- alpha-Al₂O₃, (Zn_Al–Zn_Al) defect complex, charge -1, spin 1/2, about C1 symmetry, nucleus: O with 3 Al at 1.83 to 1.96 Å and 1 Zn at 2.14 Å, 2.48 Å from the atom with the most spin: HSE06 (remark: HSE06, which gave the structure, may spread the hole too far) net p spin on the atom (in its PAW sphere) 0.114 electrons
- baddeleyite (ZrO₂), Co_Zr defect, charge +1, spin 2, about C1 symmetry, nucleus: O with 1 Co at 1.92 Å and 2 Zr at 2.08 to 2.09 Å, 1.92 Å from the atom with the most spin: HSE06 (remark: a lower, rearranged state exists; the ground state is unsure) net p spin on the atom (in its PAW sphere) -0.124 electrons
- baddeleyite-type HfO₂, (S_O–In_Hf) defect complex, charge 0, spin 1/2, on the O site with 3 Hf at a mean 2.08 Å, about C1 symmetry, nucleus: O with 4 Hf at 2.15 to 2.24 Å, 2.85 Å from the atom with the most spin: HSE06 (remark: this charge is never the stable one) net p spin on the atom (in its PAW sphere) 0.029 electrons